crystal  symmetry  case  method  result  experiment
CaO2  C2/c  (10-1) surface  DFT-r2SCAN  ionization potential 5.25 eV  -
cesium copper gallium arsenide (Cs2CuGaAs2)  Ibam, no. 72  -  r2SCAN+rVV10  volume 29.6 Å³/atom  -
CdCu2GeTeS3  Cm, no. 8  -  DFT-r2SCAN  formation energy -0.42 eV/atom  -
Al5Ga3Ge6SiAs9  Cm, no. 8  -  DFT-r2SCAN  density 4.49 g/cm³; energy above competing phases 74 meV/atom; cohesive energy 3.65 eV/atom; states at Fermi level 0.21 per eV per atom  -
L12 Ir3Sc  Pm-3m, no. 221  -  DFT-r2SCAN  volume 15.0 Å³/atom  -
niobium oxytrifluoride(100)  Cmcm, no. 63  -  r2SCAN+rVV10  surface energy 0.22 J/m2  -
zinc gallium aluminum selenide (Zn4GaAl5Se12)  P1, no. 1  -  DFT-HSE06  calculated band gap 3.23 eV  -
Co3PtC  Pm-3m  elements: metals  DFT-r2SCAN  energy of the cheapest swap of two unlike atoms 1.20 eV  -
Ge9Sb2  Pmma, no. 51  -  DFT-r2SCAN  density 5.30 g/cm³; energy above competing phases 42 meV/atom; cohesive energy 3.60 eV/atom; states at Fermi level 0.03 per eV per atom  -
tetragonal BaO2  I4/mmm  -  PBE0  formation energy -1.94 eV/atom  formation enthalpy -629.7 kJ/mol (298 K)
lead iridium oxide (Pb3Ir3O11)  Pn-3, no. 201  neutral vacant oxygen site, O-rich  DFT-r2SCAN  formation energy -0.23 eV  -
cesium strontium telluride (Cs2Sr2Te3)  R-3m, no. 166  (0001) face  r2SCAN+rVV10  semilocal ionisation energy 1.46 eV; semilocal electron affinity -0.58 eV  -